compound & space group & system & functional & cell volume per atom [Å^3/atom] \\
\hline
HfTi3Si4 & P21/m & P21/m order with 30% unlike pairs & LDA & 14.8 \\